First-principles data

compound	space group	method	distance to the next valence band [eV]
triclinic Ga1 S9 Y5	P-1, No. 2	r2SCAN+rVV10	0.05
orthorhombic As4 K2 Si1 Zn3	C222, No. 21	r2SCAN	0.01
monoclinic Ag1 O6 Tl1 V2	C2/c, No. 15	r2SCAN	0.00
trigonal Cs6 O1 Po2	P-3m1, No. 164	r2SCAN+rVV10	0.00
triclinic C20H28Ag2N4O10S2	P-1, No. 2	r2SCAN+rVV10	0.29
triclinic C8H14CdO12	P-1, No. 2	r2SCAN+rVV10	0.07
rhombohedral B2 Ge1 O6 Sr1	R-3, No. 148	r2SCAN	0.07
cubic Ca1 S4 Sc2	Fd-3m, No. 227	r2SCAN	0.00
cuspidine-type La4Ga2O9	-	r2SCAN	0.00
Rb3CoRh2Se6	C2/m	r2SCAN	0.14
monoclinic Na2 O6 Pd1 Tl2	C2/m, No. 12	r2SCAN	0.00
cubic C3 Cl1 O3 Tc1	I-43m, No. 217	r2SCAN+rVV10	0.00